Computed values

| Crystal | System | Theory | Remark | Result |
|---|---|---|---|---|
| Rh(cyclo[CH2CHCHCHCHCH])(MeCp) adsorbed on Rh(100) | - | rev-vdW-DF2 | this method missed its lab check; a bond is so stretched that an adsorbate may be little more than its pieces | ΔEf (vs. Rh(s), CH₄(g), H₂(g)) 8.81 eV |
| HCO(ad) on a Ru(0001) slab preloaded with 2.5 acac ligands per nm² | 1.59 nm² cell, acac: acetylacetonate | optB88-vdW//rev-vdW-DF2 | the same calculation in rev-vdW-DF2 missed its lab check on clean surfaces; an adsorbed state may be short-lived | formation energy E_f with respect to gaseous CH₄, H₂O and H₂ 1.02 eV |
| atomic N on acac-precovered Ir(111) (3.1 acac/nm²) | 1.61 nm² cell, acac: acetylacetonate | RPBE//rev-vdW-DF2 | the same calculation in rev-vdW-DF2 missed its lab check on clean surfaces; the layer rearranges into a lower form than its reference; the search may have missed a lower arrangement of the layer | E_form using NH₃ gas and H₂ gas as references 1.28 eV |
| Si vacancy near the SiO₂/relaxed Si₀.₅Ge₀.₅(001) interface | 1.8 Å into the Si0.5Ge0.5 from interface 2, at a site bonded to 1 Ge + 1 O + 2 Si, Fermi level at the VBM of Si0.5Ge0.5, against Si | DFT-r2SCAN | one site in one model; not converged with the cell's size; not checked against measurements | formation energy for a defect charge of 0 2.63 eV; formation energy for a defect charge of -1 2.64 eV |